With r²SCAN, we obtain for CdIn2GeSb3As in Cm an arithmetic mean of the Voigt and Reuss shear moduli of 23.80 GPa, a modulus of elasticity (Hill average) of 61.22 GPa, a largest normal-mode wavenumber at the simulation cell's Brillouin-zone center of 232.6 cm^-1, a CdIn2GeAs4–CdIn2GeSb4 mixing energy (I-42m endmembers as reference) of 10.87 meV atom⁻¹, a VRH Poisson's ratio of 0.286 and a polycrystalline longitudinal elastic wave velocity vl of 3.767 km s⁻¹.
With MACE-MPA-0 (machine-learned potential), we obtain for TaNb5AsSb5 in Imm2 an arithmetic mean of the Voigt and Reuss shear moduli of 68.88 GPa, a modulus of elasticity (Hill average) of 179.5 GPa, a VRH Poisson's ratio of 0.303, a polycrystalline longitudinal elastic wave velocity vl of 5.252 km s⁻¹, a vt (polycrystal) of 2.793 km s⁻¹ and a θD from the mean sound velocity of 337.7 K.